Simulation summary

Within r²SCAN, Mg23Al30 in R-3 is found to have an elastic constant C11 of 88.0 GPa, an elastic constant C12 of 50.6 GPa, an elastic constant C13 of 49.8 GPa, an elastic constant C33 of 84.9 GPa, an elastic constant C44 of 25.0 GPa and an elastic constant C14 of 4.0 GPa. cubic boron arsenide in F-43m was studied in r²SCAN, where its mean atoms-in-molecules (AIM) charge on B equals 0.21 e and its mean atoms-in-molecules (AIM) charge on As equals -0.21 e. Within r²SCAN, SrCaRh2In4 in Amm2 is found to have a spectral width of the indefinite-permittivity range of 0.00 eV and a mean ε2 over 800–2500 nm (interband only, no Drude term) of 29. Within r2SCAN+rVV10, Na3La2ScSe6 (sodium lanthanum scandium selenide) in C2/m is found to have an effective mass of holes at 5° to the ab-plane normal of 1.0 m0, a hole mass along the b-axis of 1.6 m0 and a valence-band hole effective mass at an angle of 5° to a of 1.7 m0. intermetallic Y2Pd4Al5 in Fmmm was studied in r²SCAN, where its ρ × λ (worst axis) equals 23.3 ×10⁻¹⁶ Ω m². Co3NiAs12 (cobalt nickel arsenide) in R-3 was studied in r²SCAN, where its μ_Co equals 0.13 μB and its μ_Ni equals 0.20 μB. intermetallic Sr3In2Sn2 in C2/m was studied in r²SCAN, where its number of electrons in occupied 5s states per In atom equals 1.2, its centre of gravity of the occupied In 5s states with respect to the Fermi energy equals -5.99 eV, its number of electrons in occupied 5p states per In atom equals 2.6, its centre of gravity of the occupied In 5p states with respect to the Fermi energy equals -2.25 eV, its number of electrons in occupied 5s states per Sn atom equals 1.6 and its centre of gravity of the occupied Sn 5s states with respect to the Fermi energy equals -7.09 eV. WCrAl in P3m1 was studied in r²SCAN, where its W 5d partial density of states at the Fermi level per eV per W atom equals 0.070, its Cr 3d partial density of states at the Fermi level per eV per Cr atom equals 0.11 and its Al 3p partial density of states at the Fermi level per eV per Al atom equals 0.058. intermetallic Sr2Ga2Al in C2/m was studied in r²SCAN, where its number of electrons in occupied 4s states per Ga atom equals 1.3, its centre of gravity of the occupied Ga 4s states with respect to the Fermi energy equals -6.06 eV, its number of electrons in occupied 4p states per Ga atom equals 2.7, its centre of gravity of the occupied Ga 4p states with respect to the Fermi energy equals -1.64 eV, its number of electrons in occupied 3p states per Al atom equals 2.6 and its centre of gravity of the occupied Al 3p states with respect to the Fermi energy equals -2.08 eV. AgF4LiO4V2 in P2/c was studied in r²SCAN, where its mean atoms-in-molecules (AIM) charge on Li equals 0.93 e, its mean atoms-in-molecules (AIM) charge on Ag equals 0.89 e, its mean atoms-in-molecules (AIM) charge on V equals 2.36 e, its mean atoms-in-molecules (AIM) charge on O equals -0.91 e and its mean atoms-in-molecules (AIM) charge on F equals -0.73 e. Within r²SCAN, O4SeTl in R32 is found to have a mean atoms-in-molecules (AIM) charge on Tl of 1.34 e, a mean atoms-in-molecules (AIM) charge on Se of 2.95 e and a mean atoms-in-molecules (AIM) charge on O of -1.07 e. Within r²SCAN, La3Pt8Cu in R3m is found to have a cell volume per atom of 19.2 A^3/atom.